First-principles data

We ran r²SCAN on Ba2AgO2F (R-3m) and found that its electrons per atom (filled shells, F 2p) is 5.8 and its band centre from the valence band top (filled shells, F 2p) is -3.91 eV.

When EuSn(PO4)2 (#12) is calculated with r²SCAN, the electrons per atom (filled shells, Sn 5p) is 0.7, the band centre from the Fermi level (filled shells, Sn 5p) is -9.58 eV, the electrons per atom (filled shells, P 3p) is 1.0, the band centre from the Fermi level (filled shells, P 3p) is -9.42 eV, the electrons per atom (filled shells, O 2p) is 4.7 and the band centre from the Fermi level (filled shells, O 2p) is -7.05 eV.

When V5Sb (#65) is calculated with r²SCAN, the electrons per atom (filled shells, V 3d) is 4.0, the band centre from the Fermi level (filled shells, V 3d) is -1.52 eV, the electrons per atom (filled shells, Sb 5s) is 1.5, the band centre from the Fermi level (filled shells, Sb 5s) is -11.05 eV, the electrons per atom (filled shells, Sb 5p) is 3.7 and the band centre from the Fermi level (filled shells, Sb 5p) is -4.64 eV.

We ran r²SCAN on Ir5Ga3 (Cmmm) and found that its electrons per atom (filled shells, Ir 5d) is 8.0, its band centre from the Fermi level (filled shells, Ir 5d) is -2.90 eV, its electrons per atom (filled shells, Ga 4s) is 1.1, its band centre from the Fermi level (filled shells, Ga 4s) is -7.84 eV, its electrons per atom (filled shells, Ga 4p) is 2.2 and its band centre from the Fermi level (filled shells, Ga 4p) is -4.72 eV.

When Ag4Mo2O9 (#2) is calculated with r²SCAN, the electrons per atom (filled shells, Ag 4d) is 9.6, the band centre from the Fermi level (filled shells, Ag 4d) is -2.61 eV, the electrons per atom (filled shells, Mo 4d) is 3.4, the band centre from the Fermi level (filled shells, Mo 4d) is -4.88 eV, the electrons per atom (filled shells, O 2p) is 4.8 and the band centre from the Fermi level (filled shells, O 2p) is -3.48 eV.

We ran r²SCAN on A15 molybdenum and found that its electrons per atom (filled shells, Mo 4d) is 5.1 and its band centre from the Fermi level (filled shells, Mo 4d) is -2.68 eV.

When LaMg2Sb2 (#164) is calculated with r²SCAN+rVV10, the electrons per atom (filled shells, La 5d) is 2.3, the band centre from the Fermi level (filled shells, La 5d) is -2.74 eV, the electrons per atom (filled shells, La 4f) is 0.2, the band centre from the Fermi level (filled shells, La 4f) is -2.17 eV, the electrons per atom (filled shells, Sb 5s) is 1.6 and the band centre from the Fermi level (filled shells, Sb 5s) is -10.28 eV.

We ran r²SCAN on HfAsTe (#71) and found that its electrons per atom (filled shells, Te 5s) is 1.7, its band centre from the Fermi level (filled shells, Te 5s) is -11.48 eV, its electrons per atom (filled shells, Te 5p) is 4.2 and its band centre from the Fermi level (filled shells, Te 5p) is -3.12 eV.

We ran r²SCAN+rVV10 on C36H34N2NiO6 (#2) and found that its electrons per atom (filled shells, N 2p) is 2.9, its band centre from the valence band top (filled shells, N 2p) is -5.04 eV, its electrons per atom (filled shells, H 1s) is 0.7, its band centre from the valence band top (filled shells, H 1s) is -6.01 eV, its electrons per atom (filled shells, Ni 3d) is 8.3 and its band centre from the valence band top (filled shells, Ni 3d) is -1.26 eV.

We ran r²SCAN on SrNiAgGe (#129) and found that its electrons per atom (filled shells, Ni 3d) is 8.9, its band centre from the Fermi level (filled shells, Ni 3d) is -2.20 eV, its electrons per atom (filled shells, Ag 4d) is 9.9, its band centre from the Fermi level (filled shells, Ag 4d) is -4.78 eV, its electrons per atom (filled shells, Ge 4s) is 1.6 and its band centre from the Fermi level (filled shells, Ge 4s) is -8.90 eV.

When KMgGaF6 (#74) is calculated with r²SCAN, the electrons per atom (filled shells, F 2p) is 5.7 and the band centre from the valence band top (filled shells, F 2p) is -1.61 eV.

When TiCrGaC (#186) is calculated with r²SCAN, the electrons per atom (filled shells, Ga 4p) is 2.2, the band centre from the Fermi level (filled shells, Ga 4p) is -3.18 eV, the electrons per atom (filled shells, C 2p) is 3.3 and the band centre from the Fermi level (filled shells, C 2p) is -4.29 eV.